Crystal; Symmetry; Case; Functional; Remark; Result
GdTiTaO6; P21/c; -; DFT (r2SCAN); -; V/N 12.0 Å3/atom
In7Bi4TlS18; Pm, no. 6; -; HSE06+D3; -; magnetic moment per atom 0.00 μ_B/atom
GaIrMn; P63/mmc, no. 194; (11-20) slab; DFT (r2SCAN); -; γ_surf 1.69 J/m^2
Ag23PbCdO32P7; P1, no. 1; (01-1) slab; DFT (r2SCAN); perhaps lowered by a distortion; γ_surf 0.53 J/m^2